{"formula": "otherwise hydrogen-covered silicon (110) face", "case": "band of the Sb-H stretch of SbH2 bonded to Si (2 modes per cell) at the reacting site after the step SbH3(g) → SbH2* + H* (at two bonded surface atoms (bare Si and bare Si)), simulation cell of 1.3 nm²", "xc": "r2SCAN+rVV10", "remark": "the product may have lower forms", "harmonic wavenumber of the band's lowest mode [cm-1]": 1919, "harmonic wavenumber of the band's highest mode [cm-1]": 1936, "harmonic wavenumber (as seen by a field normal to the surface) [cm-1]": 1921, "harmonic wavenumber (as seen by a field parallel to the surface) [cm-1]": 1926}
{"formula": "SiO2(101) (α-cristobalite, 4.9 single silanols/nm²)", "case": "band of the antisymmetric deformation of CH3 bonded to N (8 modes per cell) at the reacting site after the step O-H* + HfCp(NMe2)3 → O-Hf(C5H5)(NMe2)2* + HNMe2, simulation cell of 1.6 nm²", "xc": "r2SCAN+rVV10", "remark": "such values missed their lab check in r2SCAN+rVV10; the product may have lower forms", "harmonic wavenumber of the band's lowest mode [cm-1]": 1440, "harmonic wavenumber of the band's highest mode [cm-1]": 1517}